DFT results

DFT-PBEsol gives SrAl₂Si₂ (P3̄m1) an energy of formation of -0.3 eV per atom.
DFT-PBE gives CdZnS₂ (P3m1) (ordering with P3m1 symmetry, 12% of pairs unlike) an energy of formation of -0.7 eV per atom.
DFT-PBEsol predicts that HfTa₂WC₄ (R3m) has an energy of formation of -0.6 eV per atom.
DFT-PBE gives Sr₃Zr₂PbO₉ (P4/mmm) an energy of formation of -2.7 eV per atom.
DFT-PBEsol gives AgInSe₂ (R3̄m) an energy of formation of -0.3 eV per atom. In the lab, AgInSe2 (I-42d) shows a formation enthalpy of -241.8 kJ/mol.
DFT (r2SCAN) gives TaW (Pm3̄m) (remark: doubtful: it includes the strain energy of another functional's geometry) an energy of formation of -0.1 eV per atom.
PET-OMat-S (machine-learned potential) gives In2Ga2AlP5 (R3m) an energy of formation of -0.4 eV per atom.
DFT (r2SCAN) predicts that Ni3AgIn2 (I4mm) (remark: doubtful: it includes the strain energy of another functional's geometry) has an energy of formation of 0.1 eV per atom.
DFT (r2SCAN) gives Nb₃MoS₅Se₃ (Cm) (remark: doubtful: it includes the strain energy of another functional's geometry) an energy of formation of -1.0 eV per atom.
DFT-PBEsol gives ScNbGa₂ (Pmmm) an energy of formation of -0.4 eV per atom.
DFT-PBEsol predicts that CsCl-type RuSi (Pm3̄m) has an energy of formation of -0.7 eV per atom. Experiment gives RuSi (phase not stated) a formation enthalpy of -84.5 kJ/mol (298 K).
DFT-PBE predicts that VNbC₂ (P6̄m2) has an energy of formation of -0.4 eV per atom.
PET-OMAD-S (machine-learned potential) gives B₃N₂P (Imm2) an energy of formation of -0.6 eV per atom.
DFT-PBE predicts that TiGe₃O₈ (C2/m) has an energy of formation of -1.9 eV per atom.
DFT-PBE gives antiperovskite Ca3SnO (Pm-3m) an energy of formation of -1.6 eV per atom.
DFT-PBE predicts that Pb₂TiZrO₆ (Fm3̄m) has an energy of formation of -2.3 eV per atom.